First-principles data

## amorphous In-Ga oxide (In:Ga = 2:1), Ga atom (bonded to 5 O; 2.37 Å from the defect) at interstitial H (charge +1; as a hydroxyl; nearest metals Ga at 2.4 Å, In at 2.6 Å, Ga at 2.7 Å, In at 2.7 Å and Ga at 2.8 Å)
LAK on r²SCAN geometries results
remark: such values missed their lab check; a learned potential made the glass
quadrupole coupling C_Q of ⁷¹Ga: -29.1 MHz

## amorphous InGaZnO$_{4}$ quenched at 3 K/ps, Ga atom (bonded to 4 O; 3.36 Å from the defect) at an O vacancy holding one H (charge -1; as H on metal; the missing O was bonded to 1 In, 1 Ga and 1 Zn; nearest metals Zn at 1.7 Å, In at 2.0 Å, Ga at 2.6 Å, Ga at 3.4 Å and Ga at 3.6 Å)
HSE06 on r²SCAN geometries results
remark: such values missed their lab check; a learned potential made the glass; metals trap two of the electrons, and in HSE06 such forms are almost never as stable as charge +1
quadrupole coupling C_Q of ⁷¹Ga: 19.3 MHz

## amorphous-phase Ga$_{2}$O$_{3}$, Ga atom (bonded to 5 O at 1.83 to 2.16 Å), quenched structure 5, no defects
LAK on r²SCAN geometries results
remark: such values missed their lab check; a learned potential made the glass
quadrupole coupling C_Q of ⁷¹Ga: -21.0 MHz

## Ga-Zn-O in the amorphous phase (Ga:Zn at. ratio 1:2), Ga atom (bonded to 4 O; 3.43 Å from the defect) at interstitial H (charge -1; as a hydroxyl; nearest metals Zn at 2.4 Å, Zn at 2.4 Å, Ga at 2.5 Å, Zn at 2.9 Å and Zn at 3.1 Å)
HSE06 on r²SCAN geometries results
remark: such values missed their lab check; a learned potential made the glass; metals trap two of the electrons, and in HSE06 such forms are almost never as stable as charge +1; includes a lasting rearrangement of the glass
quadrupole coupling C_Q of ⁷¹Ga: -11.5 MHz

## amorphous InGaZnO_x (In/Ga/Zn molar ratio 1/4/1), Ga atom (with a share of the trapped electrons; neighbours O at 1.85, 1.90 and 2.00 Å; nearest metal In at 2.61 Å; 2.61 Å from the defect) at interstitial H (charge -1; as a hydroxyl; nearest metals Ga at 2.3 Å, Ga at 2.4 Å, Ga at 2.6 Å, Ga at 2.7 Å and Ga at 2.8 Å)
HSE06 on r²SCAN geometries results
remark: such values missed their lab check; a learned potential made the glass; metals trap two of the electrons, and in HSE06 such forms are almost never as stable as charge +1; includes a lasting rearrangement of the glass
quadrupole coupling C_Q of ⁷¹Ga: 20.2 MHz
field-gradient asymmetry η: 0.71

## amorphous InGaZnO_x (In/Ga/Zn molar ratio 4/1/1), Ga atom (bonded to 4 O at 1.80 to 1.88 Å), quenched structure 5, no defects
LAK on r²SCAN geometries results
remark: such values missed their lab check; a learned potential made the glass
quadrupole coupling C_Q of ⁷¹Ga: -18.0 MHz

## amorphous In-Ga-Zn oxide (In:Ga:Zn = 1:3:6), Ga atom (bonded to 4 O; 2.55 Å from the defect) at interstitial H (charge -1; as H on metal; nearest metals Zn at 1.6 Å, Zn at 1.8 Å, Ga at 2.5 Å, Zn at 3.1 Å and In at 3.2 Å)
HSE06 on r²SCAN geometries results
remark: such values missed their lab check; a learned potential made the glass; usually not the lowest form at this charge
quadrupole coupling C_Q of ⁷¹Ga: -20.7 MHz

## Ga-Zn-O in the amorphous phase (Ga:Zn at. ratio 5:1), Ga atom (with a share of the trapped electrons; neighbours O at 1.87, 1.88 and 1.93 Å; nearest metal Ga at 2.40 Å; 1.57 Å from the defect) at an O vacancy (charge 0; the missing O was bonded to 3 Ga; nearest metals Ga at 1.4 Å, Ga at 1.6 Å, Ga at 2.6 Å, Ga at 3.3 Å and Ga at 3.3 Å)
HSE06 on r²SCAN geometries results
remark: such values missed their lab check; a learned potential made the glass; includes a lasting rearrangement of the glass
quadrupole coupling C_Q of ⁷¹Ga: -28.1 MHz
field-gradient asymmetry η: 0.70

## amorphous In-Ga-Zn oxide (In:Ga:Zn = 1:3:2), Ga atom (bonded to 5 O; 2.91 Å from the defect) at interstitial H (charge -1; as a hydroxyl; nearest metals Zn at 2.7 Å, Ga at 2.7 Å, Ga at 2.9 Å, In at 2.9 Å and Ga at 3.2 Å)
HSE06 on r²SCAN geometries results
remark: such values missed their lab check; a learned potential made the glass; metals trap two of the electrons, and in HSE06 such forms are almost never as stable as charge +1
quadrupole coupling C_Q of ⁷¹Ga: 9.4 MHz

## amorphous InGaZnO_x (In/Ga/Zn molar ratio 2/3/1), Ga atom (with a share of the trapped electrons; neighbours O at 1.87, 1.87 and 1.89 Å; nearest metal Ga at 2.64 Å; 1.59 Å from the defect) at an O vacancy (charge 0; the missing O was bonded to 1 In and 2 Ga; nearest metals Ga at 1.6 Å, Ga at 1.6 Å, In at 2.3 Å, Ga at 3.5 Å and Ga at 3.8 Å)
HSE06 on r²SCAN geometries results
remark: such values missed their lab check; a learned potential made the glass
quadrupole coupling C_Q of ⁷¹Ga: -6.9 MHz
field-gradient asymmetry η: 0.44

## In-Ga-O in the amorphous phase (In:Ga at. ratio 1:5), Ga atom (neighbours O at 1.76, 1.83 and 1.92 Å; H at 1.67 Å; nearest metal Ga at 3.07 Å; 1.67 Å from the defect) at an O vacancy holding one H (charge +1; as H on metal; the missing O was bonded to 1 In and 2 Ga; nearest metals Ga at 1.6 Å, Ga at 2.0 Å, In at 2.5 Å, Ga at 3.3 Å and Ga at 3.6 Å)
LAK on r²SCAN geometries results
remark: such values missed their lab check; a learned potential made the glass
quadrupole coupling C_Q of ⁷¹Ga: -20.5 MHz
field-gradient asymmetry η: 0.49

## In-Ga-O in the amorphous phase (In:Ga at. ratio 1:2), Ga atom (bonded to 4 O at 1.82 to 1.88 Å), quenched structure 7, no defects
r²SCAN with semicore states results
remark: such values missed their lab check; a learned potential made the glass
quadrupole coupling C_Q of ⁷¹Ga: -21.5 MHz

## amorphous Ga-Zn oxide (Ga:Zn = 1:1), Ga atom (bonded to 4 O at 1.80 to 1.89 Å), defect-free, quenched sample 6
r²SCAN with semicore states results
remark: such values missed their lab check; a learned potential made the glass
quadrupole coupling C_Q of ⁷¹Ga: 9.3 MHz

## amorphous InGaZnO_x (In/Ga/Zn molar ratio 3/2/1), Ga atom (bonded to 5 O at 1.87 to 2.01 Å), quenched structure 8, no defects
r²SCAN with semicore states results
remark: such values missed their lab check; a learned potential made the glass
quadrupole coupling C_Q of ⁷¹Ga: -8.2 MHz

## Ga-Zn-O in the amorphous phase (Ga:Zn at. ratio 2:1), Ga atom (bonded to 4 O at 1.80 to 1.95 Å), quenched structure 7, no defects
r²SCAN with semicore states results
remark: such values missed their lab check; a learned potential made the glass
quadrupole coupling C_Q of ⁷¹Ga: 22.6 MHz

## amorphous InGaZnO_x (In/Ga/Zn molar ratio 4/2/3), Ga atom (bonded to 4 O; 2.54 Å from the defect) at an O vacancy (charge +2; the missing O was bonded to 2 In, 1 Ga and 1 Zn; nearest metals In at 2.1 Å, Zn at 2.3 Å, Ga at 2.5 Å, In at 2.7 Å and In at 3.4 Å)
HSE06 on r²SCAN geometries results
remark: such values missed their lab check; a learned potential made the glass
quadrupole coupling C_Q of ⁷¹Ga: -29.5 MHz